First-principles data

Al(CH3)2ClI* + ScI2* → Al(CH3)ClI* + Sc(CH3)I2* step on the (111) surface of Al3Sc with mixed Al/Sc termination / rev-vdW-DF2 (remark: this method puts whole depositions too far uphill) / ΔE of reaction with adsorbates at infinite separation: -0.58 eV
reaction H2O* + O* → 2 OH* on Al-terminated θ-CuAl2(001) / rev-vdW-DF2 (remark: not checked against measurements) / ΔE of reaction with adsorbates at infinite separation: -0.28 eV
reaction MoH(NH2)Cp2* → MoHCp2* + NH2* on Mo/N-terminated β-Mo2N(001) / RPBE//rev-vdW-DF2 (remark: this method puts whole depositions too far uphill) / ΔE of reaction with adsorbates at infinite separation: 0.00 eV
CH3CH* + O* -> CH2CH* + OH* on Ru (10-15) / RPBE//rev-vdW-DF2 (remark: not checked against measurements) / ΔE of reaction with adsorbates at infinite separation: 0.39 eV